Computed values

| Formula | Space group | Case | Method | Remark | Result |
|---|---|---|---|---|---|
| P<sub>4</sub>O<sub>2</sub>S<sub>2</sub>TeSe | Cm, #8 | - | r2SCAN+D3(BJ) | - | E<sub>form</sub> -0.37 eV atom⁻¹ |
| CaNi<sub>2</sub>LiZn<sub>2</sub> | P-3m1, #164 | - | HSE06 | without LO-TO splitting | highest Γ-point phonon frequency 371 1/cm |
| ordered ZnTe<sub>0.75</sub>Se<sub>0.25</sub> | Amm2, #38 | - | r2SCAN+D3(BJ)-ATM | - | E<sub>form</sub> -0.54 eV atom⁻¹ |
| TiFeCoGa | F-43m, #216 | in the TiFeCoAl lattice | LDA | - | total magnetic moment per atom 0.00 μB per atom |
| orthorhombic zinc germanium nitride | Pna2<sub>1</sub>, #33 | [100] axis strained by +2%, remaining dimensions unchanged | PET-MAD-S 1.6 (machine-learned potential) | - | strain energy 4.542 meV/atom; applied uniaxial stress (σ > 0 for tension) 6.326 GPa |
| KHS | P21/m | -1.2% biaxial strain in the (001) plane | r2SCAN | without LO-TO splitting | highest Γ-point phonon frequency 2652 1/cm |
| Cs<sub>2</sub>SrCdCl<sub>6</sub> | Fm-3m, #225 | +1.6% equibiaxial strain in (110) | r2SCAN | - | lowest ω<sub>opt</sub>(Γ) (< 0 if imaginary) -27.11 1/cm; mean electronic dielectric constant ε<sub>∞</sub> 2.705; n<sub>avg</sub> (long-wavelength limit, mean over directions) 1.645 |
| Ga<sub>3</sub>Al<sub>3</sub>Te<sub>2</sub>SeS<sub>3</sub> | P31m, #157 | - | r2SCAN+D3(BJ) | doubtful | harmonic mean of the directional hole effective masses 0.348 m_0 |
| CuAl2-type iron digermanide | - | at 3 GPa | HSE06 | - | total magnetic moment per atom 0.69 μB per atom |
| Ca<sub>4</sub>N<sub>2</sub>HI | R-3m, #166 | - | PBEsol | - | c<sub>13</sub> 23.51 GPa; c<sub>33</sub> 81.91 GPa; c<sub>44</sub> 30.74 GPa; Poisson's ratio from the Hill-averaged bulk and shear moduli 0.217; aggregate compressional wave velocity V<sub>P</sub> 5.506 km/s; polycrystalline shear wave velocity 3.308 km/s |
| MgBeCd<sub>4</sub>Se<sub>2</sub>Te<sub>4</sub> | C2, #5 | [010] axis strained by +2%, remaining dimensions unchanged | LDA | - | calculated E<sub>g</sub> 0.64 eV |
| bismuth oxytelluride (Bi<sub>2</sub>O<sub>2</sub>Te) | I4/mmm, #139 | -0.8% equibiaxial strain in (110) | r2SCAN | - | strain energy 1.273 meV/atom; mean in-plane normal stress in the tension-positive convention -1.282 GPa |